DFT results

amorphous InGaZnO4 of low density (4.75 g/cm³), O atom (bonded to 2 Ga and 1 Zn; 3.70 Å from the defect) at an O vacancy holding one H (charge +1; as H on metal; the missing O was bonded to 3 In; nearest metals In at 1.9 Å, In at 2.1 Å, In at 2.1 Å, Zn at 3.2 Å and Zn at 3.4 Å)
functional: r2SCAN meta-GGA
remark: not checked against measurements; a learned potential made the glass; without the cell's charged background, about 0.2 eV higher per unit of positive charge; with the core hole its sign may differ
initial-state O 1s binding-energy shift (relative to its element's mean in the defect-free film): -0.10 eV
initial-state O 1s binding-energy shift (relative to the same atom without the defect): 0.01 eV